DFT results

| crystal | system | theory | remark | electron affinity χ [eV] |
|---|---|---|---|---|
| AlNbAs₂Br₂ | 2D sheet, +1.6% in-plane biaxial strain | DFT (r2SCAN) | doubtful | 5.1 |
| indium iodide InI | 2D sheet | revPBE | - | 2.6 |
| GeSb₂Te₄ | 2D sheet, +1% in-plane biaxial strain | DFT (r2SCAN) | doubtful | 4.3 |
| ordered Mg₀.₅Cd₀.₅Cl₂ | 2D sheet | TPSS | - | 3.6 |
| TiSn2S6 | sheet, -1.5% biaxial strain in its plane | DFT (LDA) | - | 5.9 |
| ZrSSe | sheet | DFT (PBE) | doubtful | 5.2 |
| TlTeCl | 2D sheet | PBE0@PBE | - | 5.1 |
| W2S3Se | sheet | TPSS | doubtful | 3.5 |
| AsSbSeTe₂ | 2D sheet | DFT (PBE) | doubtful | 4.9 |
| HfPtSSe₃ | 2D sheet, +1% in-plane biaxial strain | DFT (PBEsol) | doubtful | 4.8 |
| Mo₃S₄Se₂ | 2D sheet, +0.5% in-plane biaxial strain | DFT (PBE) | doubtful | 4.2 |
| ZrSn₂S₅Se | 2D sheet, using the Sn₂GeS₅Se cell parameters | DFT (PBE) | - | 5.6 |
| Bi₃SbS₆ | 2D sheet | DFT (r2SCAN) | doubtful | 5.2 |
| AsSbSTe₂ | 2D sheet | DFT (PBEsol) | doubtful | 3.9 |
| ZrSnS4 | sheet, +1.5% uniaxial strain in its plane, at right angles to a shortest lattice vector | DFT (PBEsol) | - | 6.3 |
| calcium zinc chloride CaZnCl₄ | 2D sheet, +3% in-plane biaxial strain | revPBE+D3 | - | 3.8 |
| GeBi₂STe₃ | 2D sheet | RPBE | doubtful | 4.7 |
| aluminum nitride AlN | 2D sheet, uniaxial Δa/a0 = +0.8%, with a the shortest lattice vector | DFT (PBEsol) | - | 2.5 |
| potassium iodide KI | 2D sheet, using the TlI cell parameters | HSEsol | - | 1.5 |
| InSe | sheet, -1.6% uniaxial strain in its plane, at right angles to a shortest lattice vector | DFT (PBEsol) | - | 4.3 |
| indium chloride InCl₃ | 2D sheet | PBE0@PBE | - | 3.4 |
| tungsten telluride WTe₂ | 2D sheet | r2SCAN+rVV10 | - | 3.7 |
| W2Te3S | sheet | DFT (LDA) | doubtful | 3.5 |
| MoSeTe | 2D sheet | hybrid DFT (HSE06) | doubtful | 3.2 |